DFT results

rhombohedral La2Rh3Al (#166) by OFR2 (remark: doubtful: it includes the strain energy of another functional's geometry) → E_form -0.8 eV per atom
hexagonal barium monoaluminate (#182), +1.5% uniaxial strain along [0001] by B1WC → calculated minimum direct energy gap 5.611 eV [expt.: unstrained BaAl2O4 (P63): band gap 5.8 eV (approximate)]
rhombohedral YCdInO4 (#160) by MACE-MPA-0 (machine-learned potential) → E_form -2.1 eV per atom
tetragonal Zr2PdAuCu2In2 (#115) by MACE-MPA-0 (machine-learned potential) (remark: without LO-TO splitting) → highest-frequency Γ mode without LO–TO splitting 174 cm⁻¹